Q: What does r2SCAN+rVV10 give for triclinic ordered AlSn0.5Si0.5Se3 in No. 1?
A: The density is 4.18 g cm⁻³, the formation energy ΔEcp relative to the most competing phases is 22 meV atom⁻¹ and the energy of cohesion is 3.93 eV atom⁻¹.